Calculated properties

According to rev-vdW-DF2 + harmonic transition-state theory, F penetration into stepped Rh(211) (F overlayer of areal density 5.6 nm⁻² (4 atoms per cell), most weakly held atom penetrating from its optimal site on the surface to its optimal site no more than 2.15 Å beneath it, remainder left adsorbed) (remark: not checked against measurements; the saddle leads to a state with a displaced host atom) has a base-10 logarithm of the rate constant in s⁻¹ at 200 °C of -34.3, a base-10 logarithm of the rate constant in s⁻¹ at 300 °C of -26.1 and a base-10 logarithm of the rate constant in s⁻¹ at 400 °C of -20.4. At the rev-vdW-DF2 + harmonic transition-state theory level, inward diffusion of N at the Mo/Si-terminated tetragonal MoSi2(110) surface (the most weakly bound atom of an adsorbed layer of 9.3 N atoms/nm² (5 per cell), with the others left on the surface, from its most stable site on the surface to that up to 2.15 Å deep) (remark: not checked against measurements; the layer reconstructs the surface, and other reconstructions may be lower; metastable, as a structure with another adatom moved lies lower; a whole plane shifted sideways, so it may depend on the slab's size) shows a base-10 logarithm of the rate constant in s⁻¹ at 200 °C of 2.8, a base-10 logarithm of the rate constant in s⁻¹ at 300 °C of 4.6 and a base-10 logarithm of the rate constant in s⁻¹ at 400 °C of 5.9. At the rev-vdW-DF2 + harmonic transition-state theory level, carbon in-diffusion at the ferromagnetic cobalt(0001) surface (C coverage 2.1 atoms/nm², from the most stable surface site to the most stable subsurface site up to 2.15 Å deep) (remark: this method missed its lab check) shows a base-10 logarithm of the rate constant in s⁻¹ at 200 °C of 0.7, a base-10 logarithm of the rate constant in s⁻¹ at 300 °C of 2.8 and a base-10 logarithm of the rate constant in s⁻¹ at 400 °C of 4.3. At the BEEF-vdW + harmonic transition-state theory on rescaled rev-vdW-DF2 geometries and vibrations level, F penetration into Cu(110) (θ = 1.8 F atoms nm⁻², penetration from the preferred surface site to the preferred site 2.15–4.3 Å deep) (remark: not checked against measurements; has an imaginary mode, so a lower structure may lie near; a whole plane shifted sideways, so it may depend on the slab's size; the saddle leads to a state with a displaced host atom) shows a base-10 logarithm of the rate constant in s⁻¹ at 200 °C of -19.6, a base-10 logarithm of the rate constant in s⁻¹ at 300 °C of -14.0 and a base-10 logarithm of the rate constant in s⁻¹ at 400 °C of -10.1. At the RPBE + harmonic transition-state theory on rescaled rev-vdW-DF2 geometries and vibrations level, migration of atomic silicon into the Al-terminated (001) face of θ-phase CuAl$_2$ (θ = 1.4 Si atoms nm⁻², penetration from the preferred surface site to the preferred site 2.15–5 Å deep) (remark: not checked against measurements; rough, as the saddle is mainly a motion of other atoms; the saddle leads to a state with a displaced host atom) shows a base-10 logarithm of the rate constant in s⁻¹ at 200 °C of -7.9, a base-10 logarithm of the rate constant in s⁻¹ at 300 °C of -4.3 and a base-10 logarithm of the rate constant in s⁻¹ at 400 °C of -1.8. At the RPBE + harmonic transition-state theory on rescaled rev-vdW-DF2 geometries and vibrations level, N penetration into stepped Mo(321) (N overlayer of areal density 5.4 nm⁻² (3 atoms per cell), most weakly held atom penetrating from its optimal site on the surface to its optimal site no more than 2.15 Å beneath it, remainder left adsorbed) (remark: not checked against measurements; a whole plane shifted sideways, so it may depend on the slab's size; the highest saddle may be that of a move along the surface; the saddle leads to a state with another adatom moved) shows a base-10 logarithm of the rate constant in s⁻¹ at 200 °C of -6.5, a base-10 logarithm of the rate constant in s⁻¹ at 300 °C of -3.1 and a base-10 logarithm of the rate constant in s⁻¹ at 400 °C of -0.7.